Simulation summary

HgSnBiAs (I212121) / HISS / cell volume per atom: 32.3 Å^3/atom
ScGaAl₂N₄ (No. 65) / PET-OMat-S (machine-learned potential) / arithmetic mean of the Voigt and Reuss shear moduli: 138.1 GPa / VRH Young's modulus: 344.8 GPa / isotropic Poisson ratio (VRH): 0.248 / longitudinal sound velocity vl (polycrystalline): 9.225 km s⁻¹ / vt (polycrystal): 5.339 km s⁻¹ / θD from elastic constants: 829.5 K
HgSc2SeTe3 (P1) / r2SCAN / cell volume per atom: 35.5 Å^3/atom
WPtNi (No. 129) / HSE06 / calculated bandgap: 0.00 eV
VInSbF₆ (No. 143), biaxially strained by +2% in the (0001) plane / LDA / calculated bandgap: 0.48 eV
MgZnInSn (P3m1) / SOGGA / density of states within about 0.2 eV of the Fermi energy: 0.402 states/eV per atom / mean Fermi velocity ⟨vF⟩: 8.760 10⁵ m/s
ZrNbW₂Ge₂ (No. 99), with the lattice vectors of ZrNbV₂Ge₂ / LDA (VWN) / density of states within about 0.2 eV of the Fermi energy: 0.506 states/eV per atom
HfNb₃Ga₂N₂ (No. 156) / optPBE-vdW (remark: doubtful: it includes the strain energy of another functional's geometry) / ΔHf: -0.84 eV per atom
Au₃InSnBi (No. 146), +5.4% shear deformation between [112̄0] and [11̄00] / PBEsol / density of states within about 0.2 eV of the Fermi energy: 0.410 states/eV per atom / ΔE vs. the undeformed cell: 1.205 meV per atom / shearing stress: 0.341 GPa
Zn₂SnSiN₄ (No. 82), biaxially strained by -1% in the (001) plane / PBEsol / lowest ω_opt(Γ) (< 0 if imaginary): 156.0 1/cm / one-third of the trace of the high-frequency dielectric tensor: 6.288 / mean long-wavelength refractive index: 2.507
ZrHfAlC (No. 164), with the lattice vectors of ZrNbAlC / r2SCAN (remark: doubtful) / λep: 0.250
CdGa (No. 187), with the lattice vectors of MgGa / PBEsol / ρλ along the c-axis: 6.023 10⁻¹⁶ Ω m²
B6P2AsSb3 (P3m1) / HISS / cell volume per atom: 14.8 Å^3/atom
In3BN2P2 (P-4m2), -0.75% biaxial strain in the (001) plane / TM / density of states within about 0.2 eV of the Fermi energy: 0.128 states/eV per atom / ΔE vs. the undeformed cell: 1.019 meV per atom / mean in-plane stress σ∥ (positive = tensile): -1.108 GPa
inverse Heusler Fe2CoSi (F-43m), +1.5% biaxial strain in the (001) plane / PBEsol (remark: without LO-TO splitting) / highest Γ-point phonon frequency: 338 1/cm
Hf₂ZrGeO₈ (No. 21) / SevenNet-l3i5+D3(BJ) (machine-learned potential) / ΔHf: -3.00 eV per atom
Sc₂HfTe₄ (No. 65), +2% biaxial strain in (001), no Poisson relaxation / SevenNet-0 (machine-learned potential) / lowest ω_opt(Γ) (< 0 if imaginary): -39.64 1/cm
WRu3N4 (Pmm2) / HSE06 / calculated bandgap: 0.00 eV
In5AlSb4As2 (P3m1) / PBEsol (remark: without LO-TO splitting) / highest Γ-point phonon frequency: 289 1/cm
ZrPt2SSe5 (Cm) / TM (remark: doubtful: it includes the strain energy of another functional's geometry) / ΔHf: -0.68 eV per atom
RuCo2Ag (P3m1) / MS2 / net magnetic moment μ: 0.80 Bohr magnetons per atom
CoNi₃Fe₂ (No. 10) / PBEsol / bulk modulus K: 222 GPa
La₄Ni₂Zn₂BC (No. 139) / optB86b-vdW (remark: doubtful: the cell and its end members may not have kept one structure) / mixing enthalpy with respect to P4/mmm La₂NiZnC and P4/mmm La₂NiZnB: -10.34 meV per atom
Al₄NP₂As (No. 25), uniaxial strain ∥ [001]: +1% / PBEsol / ΔE vs. the undeformed cell: 0.384 meV per atom / σ_uniaxial (tensile > 0): 0.717 GPa